We ran DFT (r2SCAN) on a substitutional Hg impurity at the B site (HgB) (site 2 of 2) in AlB3N4 [P-4m2] (8.33% Hg doping) and found that its length of lattice vector a is 2.746 Å, its lattice constant c is 7.979 Å, its mean distance between the dopant and its 4 nearest neighbours is 2.022 Å and its lattice volume change on a per-atom basis is 8.652 %.

We ran optB88-vdW on Pb substituting for Ti (site 2 of 2) in HfTi2TaSi8 [Pm] (1 in 4) (remark: doubtful: it includes the strain energy of another functional's geometry) and found that its substitution energy is 5.65 eV.

We ran DFT (PBE) on TiWRh2 [P4/mmm] and found that its V/N is 15.0 Å3/atom.

When an AgCuIn4(100) slab [I422] (d_slab = 10.3 Å) is calculated with DFT (PBE), the mean NN distance is 2.774 Å, the film thickness t from the outermost nuclear positions is 8.812 Å and the smallest interatomic separation is 2.731 Å.

We ran DFT-LDA on a substitutional O impurity at the F site (OF) (next to 1 Hg) in Cs2HgF4 [I4/mmm] (at a (001) biaxial strain of -1.5% (ordered structure's axes), site fraction 1/20) and found that its substitution energy is 3.61 eV.

When a CdHgTe2(11-20) slab [P3m1] (d_slab = 9.2 Å) is calculated with LAK, the calculated E_g is 1.45 eV.

When Pd substituting for Pt in Pt2Al3 [P-3m1] (1 in 12) is calculated with DFT (PBEsol), the DOS near E_F (about ±0.4 eV) is 0.193 states/eV per atom.

We ran RPBE on a Ti2GaAl(110) slab [Pmmm] (d_slab = 4.6 Å) (remark: doubtful: it includes the strain energy of another functional's geometry) and found that its E_surf is 1.53 J/m2.

We ran DFT (PBE) on the (10-10) surface of delta-Al3Ni2 [P-3m1] (10.5 Å film) and found that its work function Φ is 4.60 eV.

When a substitutional N impurity at the Si site (NSi) in beta-WSi2 (5.56% N doping) is calculated with DFT (r2SCAN), the length of lattice vector a is 4.618 Å, the lattice constant c is 6.503 Å, the mean distance between the dopant and its 10 nearest neighbours is 2.603 Å and the lattice volume change on a per-atom basis is 0.210 %.

When IrAl [P3m1] (under -3% of biaxial strain in the (0001) plane) is calculated with DFT (PBE), the DOS near E_F (about ±0.4 eV) is 0.543 states/eV per atom.

When D011 NiAl3 is calculated with DFT (r2SCAN), the DOS near E_F (about ±0.4 eV) is 0.259 states/eV per atom.

We ran PET-OMat-S (machine-learned potential) on a marcasite-type NiSb2(010) slab (d_slab = 6.3 Å) and found that its E_surf is 0.74 J/m2.

When a neutral Si vacancy in HfSiO4 [Cmmm] (24-atom cell) is calculated with DFT (PBEsol), the mean radial shift ⟨Δr⟩ of the defect's first neighbours (negative if inward) is 0.322 Å and the maximum displacement of a host atom from its unrelaxed position is 0.650 Å.

We ran PBE0@PBE on In4TeSe2S [P3m1] and found that its calculated largest eigenvalue gap in the neighborhood of the Fermi level is 1.444 eV and its calculated HOMO-LUMO gap is 1.444 eV.

We ran PET-OMat-S (machine-learned potential) on In3Ga2PAs4 [R3m] and found that its bulk modulus K is 52 GPa.

When PdTe2 [P-3m1] is calculated with DFT (r2SCAN), the DOS near E_F (about ±0.2 eV) is 0.474 states/eV per atom.

When Ga2TeSe [P-6m2] is calculated with PBE+D4, the G_VRH is 18.76 GPa, the VRH-averaged elastic modulus E is 46.86 GPa, the elastic stiffness coefficient c11 is 80.07 GPa, the elastic stiffness coefficient c12 is 16.62 GPa, the elastic stiffness coefficient c13 is 15.88 GPa and the elastic stiffness coefficient c33 is 38.78 GPa.

We ran DFT-LDA on a (110) thin film of YCu (roughly 7 Å in thickness, outermost Y sites occupied by Sc) and found that its DOS near E_F (about ±0.2 eV) is 1.120 states/eV per atom.

When B20 CoGe [P213] is calculated with DFT (r2SCAN), the V/N is 12.0 Å3/atom.

We ran DFT-LDA on a TiVSi4(010) slab [P21/m] (d_slab = 3.6 Å) and found that its work function Φ is 4.42 eV.

When a neutral Ge vacancy (VGe) (4-fold site) in γ-Ge3N4 [Fd-3m] (28-site supercell) is calculated with DFT (PBE), the calculated largest eigenvalue gap in the neighborhood of the Fermi level is 1.079 eV and the calculated HOMO-LUMO gap is 0.344 eV.

We ran rev-vdW-DF2 on Sb4SeTe5 [C2/m] and found that its heat of formation is -0.16 eV atom⁻¹.

We ran DFT (PBEsol) on Na2LiN3C3O3 [Cm] and found that its hole effective mass (harmonic mean over directions) is 2.525 mₑ.

When Y2Sc2InN5 [C2/m] is calculated with DFT-LDA, the hole effective mass (harmonic mean over directions) is 0.538 mₑ.

When Ga3Al3Sb2P4 [Cm] is calculated with DFT (PBEsol), the average nearest-neighbor distance around P (CN = 4) is 2.384 Å and the average nearest-neighbor distance around Sb (CN = 4) is 2.616 Å.

We ran HSE06@PBE on a MgSiO3(100) slab [C2/m] (d_slab = 12.6 Å) and found that its EA is 2.78 eV.

When YRh5 [P6/mmm] is calculated with rSCAN, the DOS near E_F (about ±0.4 eV) is 1.164 states/eV per atom.

We ran DFT (r2SCAN) on a substitutional Fe impurity at the W site (FeW) in TaWCo6 [P4/mmm] (sublattice concentration 1/4) and found that its substitution energy is -0.58 eV.

We ran DFT (PBE) on a substitutional In impurity at the Si site (InSi) in 3C-SiC (sublattice concentration 1/27) (remark: doubtful: the moment doesn't fit the electron count, so bands are partly filled on this k-mesh) and found that its total spin magnetic moment of the cell is 0.777 μ_B and its largest local magnetic moment (spin contribution) is 0.059 μ_B.

We ran DFT-LDA on a Hg2SeTe(11-20) slab [P3m1] (d_slab = 4.4 Å) and found that its E_surf is 0.20 J/m2.

When fcc Rh is calculated with DFT (PBEsol), the length of lattice vector a is 3.791 Å, the mass density is 12.55 g/cc, the mean NN distance is 2.680 Å and the smallest interatomic separation is 2.680 Å. Experimentally, Rh (Fm-3m) has a = 3.8 Å (cubic close packed, electrolytically deposited) and a density of 12450 kg/m³ (300 K).